DFT results

SrC<sub>2</sub>-II
functional: DFT (r2SCAN)
ΔE<sub>f</sub>: -0.1 eV/atom
observed: SrC2 (tetragonal, I4/mmm): formation enthalpy = -84 kJ/mol

Cu2ZnNiO5 (P-1)
functional: r2SCAN+U
ΔE<sub>f</sub>: -0.9 eV/atom

Rh<sub>3</sub>Be<sub>2</sub>As (P-3m1)
functional: DFT (r2SCAN)
shear modulus: 78 GPa
Young's modulus: 207 GPa

InAlSn (Pm)
functional: DFT (r2SCAN)
volume per atom: 26 Å3/atom

Zn2HfGeO6 (P21/c)
functional: hybrid DFT (HSE06)
magnetization M: 0.0 Bohr magnetons per atom

NiAs<sub>2</sub>S<sub>4</sub> (C2/m)
functional: r2SCAN+rVV10
density: 3.96 g cm⁻³
E<sub>hull</sub> (compound itself excluded from the hull): 41 meV per atom
E<sub>coh</sub>: 3.58 eV/atom

ZnBeWMoN4 (R3m)
functional: AFQMC on cohesion (with the RPA's size correction)
cohesive energy from auxiliary-field quantum Monte Carlo: 5.61 eV/atom
ratio of the correlation contribution to the total cohesive energy: 63 %

Mn<sub>2</sub>Fe<sub>6</sub>H (Fm-3m)
functional: DFT (r2SCAN)
shear modulus: 92 GPa
Young's modulus: 231 GPa